crystal & space group & case & functional & result \\
\hline
tetragonal CaZr$_{4}$Zn$_{5}$ & P4/mmm, tetragonal & - & r2SCAN & electronic density of states near the Fermi level (within about 0.2 eV) 0.353 states/eV per atom \\
tetragonal Hf$_{4}$FePt & P4/mcc, tetragonal & neutral O interstitial defect (O$_\text{i}$), 24-atom cell & vdW-DF2 & electronic density of states near the Fermi level (within about 0.4 eV) 0.975 states/eV per atom \\